DFT results

Within WC, Co<sub>2</sub>FeNi [No. 25] is found to have a D(E) averaged from about 0.4 eV below to about 0.4 eV above E<sub>F</sub> of 1.049 states/eV per atom, a spin polarization ratio near the Fermi energy of -46.13 % and a largest local spin magnetic moment μ<sub>spin</sub> of 2.449 Bohr magnetons.
Within HISS, Rh substituting for Ir in ErIr2Si2 [I4/mmm] (25% Rh) is found to have a D(E) averaged from about 0.4 eV below to about 0.4 eV above E<sub>F</sub> of 0.229 states/eV per atom, a spin polarization ratio near the Fermi energy of 1.21 %, a total spin moment m<sub>s</sub> of the cell of 5.983 Bohr magnetons and a largest local spin magnetic moment μ<sub>spin</sub> of 3.009 Bohr magnetons.
Within DFT-r2SCAN, Sc<sub>4</sub>GeC<sub>2</sub>Bi [No. 187] is found to have a D(E) averaged from about 0.4 eV below to about 0.4 eV above E<sub>F</sub> of 0.277 states/eV per atom.
A neutral O vacancy (V<sub>O</sub>) (site 2 of 4) in WRuIr<sub>2</sub>O<sub>8</sub> [No. 35] (24-atom cell) was studied in DFT (LDA), where its D(E) averaged from about 0.4 eV below to about 0.4 eV above E<sub>F</sub> equals 0.520 states/eV per atom.
W<sub>2</sub>Co<sub>2</sub>NiRh [No. 5] was studied in DFT-r2SCAN, where its D(E) averaged from about 0.4 eV below to about 0.4 eV above E<sub>F</sub> equals 1.007 states/eV per atom.
Zr<sub>3</sub>FeAl<sub>3</sub>Si<sub>2</sub> [No. 157] was studied in DFT-HSE06, where its D(E) averaged from about 0.4 eV below to about 0.4 eV above E<sub>F</sub> equals 0.464 states/eV per atom.
Hf substituting for Zr in ScZr2Al [P4/mmm] (25% Hf) was studied in r2SCAN+SOC, where its D(E) averaged from about 0.4 eV below to about 0.4 eV above E<sub>F</sub> equals 0.951 states/eV per atom.
A Hf substitutional on Zr (Hf<sub>Zr</sub>) in ZrTiF<sub>6</sub> [No. 166] (1 in 4) was studied in DFT-PBEsol, where its D(E) averaged from about 0.4 eV below to about 0.4 eV above E<sub>F</sub> equals 0.466 states/eV per atom, its total spin moment m<sub>s</sub> of the cell equals 0.000 Bohr magnetons and its largest local spin magnetic moment μ<sub>spin</sub> equals 1.216 Bohr magnetons.
Within DFT-r2SCAN, a Pb substitutional on Sn (Pb<sub>Sn</sub>) in TaSn<sub>2</sub> [No. 153] (1 in 18) is found to have a D(E) averaged from about 0.4 eV below to about 0.4 eV above E<sub>F</sub> of 0.404 states/eV per atom.
Within DFT-PBEsol, an Os substitutional on Fe (Os<sub>Fe</sub>) in ScFeSi [No. 129] (1 in 8) is found to have a D(E) averaged from about 0.4 eV below to about 0.4 eV above E<sub>F</sub> of 0.861 states/eV per atom.
Within DFT-r2SCAN, Hg substituting for Ga in Y2CuGa [P4/mmm] (1 in 8) is found to have a D(E) averaged from about 0.4 eV below to about 0.4 eV above E<sub>F</sub> of 0.635 states/eV per atom.
Neutral antisite P on the Mo sublattice (P<sub>Mo</sub>) (next to 5 As and 3 P) in Mo<sub>4</sub>P<sub>3</sub>As<sub>5</sub> [No. 8] (36-atom cell) was studied in DFT-HSE06, where its D(E) averaged from about 0.4 eV below to about 0.4 eV above E<sub>F</sub> equals 0.203 states/eV per atom.
A Co substitutional on Ni (Co<sub>Ni</sub>) in Hf<sub>3</sub>Fe<sub>2</sub>Ni [No. 123] (1 in 4) was studied in DFT-PBEsol, where its D(E) averaged from about 0.4 eV below to about 0.4 eV above E<sub>F</sub> equals 0.788 states/eV per atom.
Within DFT-PBEsol, Ti<sub>4</sub>CuGaN<sub>2</sub> [No. 187] is found to have a D(E) averaged from about 0.4 eV below to about 0.4 eV above E<sub>F</sub> of 0.568 states/eV per atom.
CaPtPdGa<sub>2</sub> [No. 119] was studied in SCAN, where its D(E) averaged from about 0.4 eV below to about 0.4 eV above E<sub>F</sub> equals 0.447 states/eV per atom.
Within WC, a neutral N interstitial (N<sub>i</sub>) in MnFe<sub>8</sub>Pt<sub>2</sub>Pd [No. 6] (24-atom cell) (remark: not the ground state) is found to have a D(E) averaged from about 0.4 eV below to about 0.4 eV above E<sub>F</sub> of 1.026 states/eV per atom, a spin polarization ratio near the Fermi energy of -33.24 %, a total spin moment m<sub>s</sub> of the cell of 47.97 Bohr magnetons and a largest local spin magnetic moment μ<sub>spin</sub> of 2.712 Bohr magnetons.
Within r2SCAN+rVV10, a neutral Ba vacancy (V<sub>Ba</sub>) in BaCaMg [No. 107] (27-atom cell) is found to have a D(E) averaged from about 0.4 eV below to about 0.4 eV above E<sub>F</sub> of 1.032 states/eV per atom.
VAu<sub>6</sub>Cu [No. 47] was studied in DFT-r2SCAN (remark: doubtful: the cells may be in different spin or electronic states, so their differences needn't come from the stated change), where its D(E) averaged from about 0.4 eV below to about 0.4 eV above E<sub>F</sub> equals 0.615 states/eV per atom.
A Zr substitutional on Sc (Zr<sub>Sc</sub>) (site 2 of 4) in Sc<sub>6</sub>CoAg<sub>2</sub> [No. 38] (1 in 18) was studied in BEEF-vdW, where its D(E) averaged from about 0.4 eV below to about 0.4 eV above E<sub>F</sub> equals 1.421 states/eV per atom.
Within r2SCAN+D3(BJ), Zr<sub>2</sub>WMoS<sub>8</sub> [No. 25] is found to have a D(E) averaged from about 0.4 eV below to about 0.4 eV above E<sub>F</sub> of 0.510 states/eV per atom.
Within HISS, TaNb3AsP3 [Cm] is found to have a D(E) averaged from about 0.4 eV below to about 0.4 eV above E<sub>F</sub> of 0.127 states/eV per atom.
Within DFT-HSE06, CaMgSn<sub>6</sub> [No. 123] is found to have a D(E) averaged from about 0.4 eV below to about 0.4 eV above E<sub>F</sub> of 0.396 states/eV per atom.
A Cu substitutional on Pd (Cu<sub>Pd</sub>) in HfPtPd<sub>2</sub> [No. 123] (25% Cu) was studied in TPSS, where its D(E) averaged from about 0.4 eV below to about 0.4 eV above E<sub>F</sub> equals 0.718 states/eV per atom.
Ni6CuIn5 [P-6m2] was studied in BEEF-vdW, where its D(E) averaged from about 0.4 eV below to about 0.4 eV above E<sub>F</sub> equals 0.557 states/eV per atom.
Within DFT-HSE06, a Zr substitutional on Y (Zr<sub>Y</sub>) in YScPt [No. 157] (1 in 9) is found to have a D(E) averaged from about 0.4 eV below to about 0.4 eV above E<sub>F</sub> of 0.692 states/eV per atom.
A neutral H interstitial (H<sub>i</sub>) in BaIrGa<sub>2</sub> [No. 194] (32-atom cell) was studied in DFT-HSE06, where its D(E) averaged from about 0.4 eV below to about 0.4 eV above E<sub>F</sub> equals 0.516 states/eV per atom.
A neutral Pt vacancy (V<sub>Pt</sub>) (8-fold site) in YPt<sub>3</sub>Ga<sub>4</sub> [No. 123] (32-atom cell) was studied in DFT-r2SCAN, where its D(E) averaged from about 0.4 eV below to about 0.4 eV above E<sub>F</sub> equals 0.428 states/eV per atom.
Within DFT-r2SCAN, Mn substituting for Hf in HfPt3Pd4 [C2/m] (1 in 4) is found to have a D(E) averaged from about 0.4 eV below to about 0.4 eV above E<sub>F</sub> of 0.857 states/eV per atom, a spin polarization ratio near the Fermi energy of -0.74 %, a total spin moment m<sub>s</sub> of the cell of 5.546 Bohr magnetons and a largest local spin magnetic moment μ<sub>spin</sub> of 4.271 Bohr magnetons.
Within DFT-PBEsol, a neutral Cu self-interstitial (Cu<sub>i</sub>) in HfZrCu<sub>2</sub>Sn<sub>4</sub> [No. 99] (32-atom cell) is found to have a D(E) averaged from about 0.4 eV below to about 0.4 eV above E<sub>F</sub> of 0.386 states/eV per atom.
Nb<sub>3</sub>MoCo<sub>8</sub> [No. 156] was studied in DFT-PBEsol, where its D(E) averaged from about 0.4 eV below to about 0.4 eV above E<sub>F</sub> equals 1.513 states/eV per atom, its spin polarization ratio near the Fermi energy equals -3.77 %, its G<sub>Hill</sub> equals 109.7 GPa, its isotropic Young's modulus in the Voigt–Reuss–Hill (VRH) scheme equals 287.7 GPa, its C11 equals 422.0 GPa and its C12 equals 154.9 GPa.
PbCuAsF [P4/nmm] was studied in DFT-HSE06, where its D(E) averaged from about 0.4 eV below to about 0.4 eV above E<sub>F</sub> equals 0.260 states/eV per atom.
A Pb substitutional on Zr (Pb<sub>Zr</sub>) in Zr<sub>6</sub>BI<sub>12</sub> [No. 148] (1 in 12) was studied in HISS (remark: doubtful: the average over energy may be far from the value at the Fermi level itself, and can even change the other way), where its D(E) averaged from about 0.4 eV below to about 0.4 eV above E<sub>F</sub> equals 0.019 states/eV per atom.